First-principles data

Ru on Hf's site in monoclinic HfO2 (space group P21/c) (net spin 2 μB at charge +2 and 3 μB at charge +1) was studied in DD-r²SCAN, where its ΔQ in the one-dimensional configuration coordinate diagram (+2/+1) equals 4.15 amu^½ Å and its largest single-atom relaxation between charge states +2 and +1 equals 0.42 Å.